Computed values

## ZnGa₂Se₃S (Cm)
HSE06 results
ΔE_f: -0.8 eV atom⁻¹

## SrIrZn₂ (R3m), (0001) plane strained biaxially by -1.5%
SevenNet-l3i5 (machine-learned potential) results
E_strain: 6.314 meV per atom
mean biaxial stress (tension positive): -2.987 GPa

## SiC (P3m1), uniaxial strain ε = +1.5% along [112̄0]
HISS results
theoretical band gap: 3.0 eV
experiment: unstrained SiC (6H): band gap 3.02 eV (below 5 K)

## V₃GeS₈ (Immm)
r2SCAN+D3(BJ) results
cell volume per atom: 18 A^3/atom